DFT results

gaseous GeFI3, name: fluorotriiodogermane by r2SCAN-D4//ωB97X-D3(BJ) (remark: not checked against measurements; probably a little low, as the bonds to iodine come out too short) → vertical electron affinity 1.60 eV, anion vertical detachment energy 3.17 eV
gaseous SiHCl, name: chlorosilylene by ωB97M-V//ωB97X-D3(BJ) (remark: not checked against measurements) → vertical electron affinity 0.86 eV, anion vertical detachment energy 1.18 eV
gaseous IrI(CO)3, name: tricarbonyliodoiridium by CCSD(T)//ωB97X-D3(BJ) (remark: not checked against measurements; probably a little low, as the bonds to iodine come out too short) → vertical electron affinity 1.32 eV, anion vertical detachment energy 2.21 eV
gaseous AlH2I, name: dihydridoiodoaluminium by PBE0-D3(BJ)//ωB97X-D3(BJ) (remark: not checked against measurements) → vertical electron affinity 0.44 eV, adiabatic electron affinity 0.99 eV, anion vertical detachment energy 1.80 eV
gaseous MnO3, name: manganese trioxide by PBE0-D3(BJ)//ωB97X-D3(BJ) (remark: not checked against measurements) → vertical electron affinity 3.40 eV, adiabatic electron affinity 3.45 eV
gaseous Ta(O)Me, name: methyloxotantalum by B2GP-PLYP-D3(BJ)//ωB97X-D3(BJ) (remark: not checked against measurements; spin-contaminated) → vertical electron affinity 1.02 eV
gaseous Co(CO), name: carbonylcobalt by PBE0-D3(BJ)//ωB97X-D3(BJ) (remark: not checked against measurements) → vertical electron affinity 0.76 eV, adiabatic electron affinity 0.81 eV, anion vertical detachment energy 0.83 eV
gaseous SnClI3, name: chlorotriiodotin by ωB97M-V//ωB97X-D3(BJ) (remark: not checked against measurements; probably a little low, as the bonds to iodine come out too short) → vertical electron affinity 1.66 eV, anion vertical detachment energy 3.18 eV
gaseous SrI2, name: strontium diiodide by B2GP-PLYP-D3(BJ)//ωB97X-D3(BJ) (remark: not checked against measurements; probably a little low, as the bonds to iodine come out too short) → vertical electron affinity 1.08 eV, anion vertical detachment energy 1.37 eV
gaseous YCl2I, name: dichloroiodoyttrium by B2GP-PLYP-D3(BJ)//ωB97X-D3(BJ) (remark: not checked against measurements; probably a little low, as the bonds to iodine come out too short) → vertical electron affinity 1.47 eV, anion vertical detachment energy 1.72 eV
gaseous NbO2, name: niobium dioxide by ωB97M-V//ωB97X-D3(BJ) (remark: not checked against measurements; spin-contaminated) → vertical electron affinity 1.71 eV, adiabatic electron affinity 1.76 eV, anion vertical detachment energy 1.80 eV
gaseous Ni(C2H4)(CO)2, name: dicarbonyl(ethylene)nickel by B2GP-PLYP-D3(BJ)//ωB97X-D3(BJ) (remark: not checked against measurements) → vertical electron affinity -0.05 eV, adiabatic electron affinity 0.12 eV, anion vertical detachment energy 0.22 eV
gaseous GeHI, name: iodogermylene by CCSD(T)//ωB97X-D3(BJ) (remark: not checked against measurements; probably a little low, as the bonds to iodine come out too short) → vertical electron affinity 1.35 eV, anion vertical detachment energy 1.60 eV
gaseous TaI2, name: tantalum diiodide by ωB97M-V//ωB97X-D3(BJ) (remark: not checked against measurements; a ground state's spin is unsure; probably a little low, as the bonds to iodine come out too short) → vertical electron affinity 1.95 eV, anion vertical detachment energy 2.05 eV
gaseous SiH2, name: silylene by B2GP-PLYP-D3(BJ)//ωB97X-D3(BJ) (remark: not checked against measurements) → vertical electron affinity 1.00 eV, anion vertical detachment energy 1.02 eV
gaseous SiFBrI2, name: bromofluorodiiodosilane by B2GP-PLYP-D3(BJ)//ωB97X-D3(BJ) (remark: not checked against measurements) → vertical electron affinity 0.20 eV, adiabatic electron affinity 1.46 eV, anion vertical detachment energy 2.65 eV
gaseous WF, name: tungsten monofluoride by B2GP-PLYP-D3(BJ)//ωB97X-D3(BJ) (remark: not checked against measurements) → vertical electron affinity 1.23 eV, adiabatic electron affinity 1.24 eV, anion vertical detachment energy 1.28 eV
gaseous TiCp, name: (cyclopentadienyl)titanium by PBE0-D3(BJ)//ωB97X-D3(BJ) (remark: not checked against measurements; a ground state's spin is unsure; an electronic state is unsure) → vertical electron affinity 0.35 eV
gaseous Fe(CO)4(NH3), name: amminetetracarbonyliron by B2GP-PLYP-D3(BJ)//ωB97X-D3(BJ) (remark: not checked against measurements) → vertical electron affinity 0.23 eV
gaseous GeO, name: germanium monoxide by ωB97M-V//ωB97X-D3(BJ) (remark: not checked against measurements) → vertical electron affinity 0.13 eV, adiabatic electron affinity 0.21 eV, anion vertical detachment energy 0.28 eV
gaseous ZrCpBr2, name: dibromo(cyclopentadienyl)zirconium by ωB97M-V//ωB97X-D3(BJ) (remark: not checked against measurements; spin-contaminated) → vertical electron affinity 0.83 eV
gaseous SiCl2I2, name: dichlorodiiodosilane by r2SCAN-D4//ωB97X-D3(BJ) (remark: not checked against measurements) → vertical electron affinity 0.42 eV, adiabatic electron affinity 1.70 eV, anion vertical detachment energy 2.78 eV
gaseous Mo(CO)(CNMe), name: carbonyl(methyl isocyanide)molybdenum by CCSD(T)//ωB97X-D3(BJ) (remark: not checked against measurements; a ground state's spin is unsure) → vertical electron affinity 0.86 eV, adiabatic electron affinity 1.31 eV
gaseous TaI, name: tantalum monoiodide by CCSD(T)//ωB97X-D3(BJ) (remark: not checked against measurements; includes a large, rough spin-orbit shift; a ground state's spin is unsure; not a one-electron transition, so may not be a spectrum's first strong band; probably a little low, as the bonds to iodine come out too short) → vertical electron affinity 1.77 eV